Simulation summary

With transition-state theory on r2SCAN+rVV10, we obtain for the reaction [C6H6N]* + Hf(NO3)4 → NO3* + [C6H6N]Hf(NO3)3 at a full inhibitor layer of aniline (bound by aniline + OH* → C6H6N* + H2O; 4.2 per nm²) on amorphous HfO2 with 6.7×10¹⁴ OH/cm² (1.19 nm² cell, gas at 10 Pa) (remark: not checked against measurements; one patch of a glass that a learned potential made; with estimated vibrations) an Arrhenius activation energy for desorption of the gaseous product at 250 °C of 1.62 eV, a log10 of the prefactor of desorption of the gaseous product in s⁻¹ at 250 °C of 21.3 and a base-10 logarithm of the product desorption rate constant in s⁻¹ at 250 °C of 5.7. Calculations on the reaction N-H* + RuCp2 → N-Ru(C5H5)* + CpH (RuCp2 = bis(cyclopentadienyl)ruthenium) on NH2-terminated α-cristobalite SiO2(101) (4.9 NH2/nm²) (1.63 nm² cell, gas at 10 Pa) with transition-state theory on optB88-vdW//r2SCAN+rVV10 (remark: not checked against measurements; the slab has a lower form; the surface is metastable, as it has a lower form) yield an Arrhenius activation energy for desorption of the gaseous product at 250 °C of 1.08 eV and a base-10 logarithm of the product desorption rate constant in s⁻¹ at 250 °C of 7.9.